Simulation summary

Mo2Ta in Cmcm, #63 by EAM (force field) => bulk elastic modulus 237 GPa
ordered AlP0.5As0.25Sb0.25 in Pmm2, #25 by PET-MAD-S 1.6+D3(BJ) (machine-learned potential) => bulk elastic modulus 69 GPa
Mg2S7Zn5 in R3m, #160 by GGA-PBEsol => bulk elastic modulus 71 GPa
Mo2Si8WZr in P4/mmm, #123 by PET-OMat-S (machine-learned potential) => bulk elastic modulus 180 GPa
VTiSi in P4/nmm by GGA-PBEsol => bulk elastic modulus 161 GPa
CoFe2NiP4Pd4 in I-42m, #121 by PET-OMat-S (machine-learned potential) => bulk elastic modulus 180 GPa
Ge3InNi4 in Im-3m, #229 by PET-OMat-S (machine-learned potential) => bulk elastic modulus 123 GPa
ordered Cs0.5K0.5AlPb in P4mm, #99 by GGA-PBEsol => bulk elastic modulus 15 GPa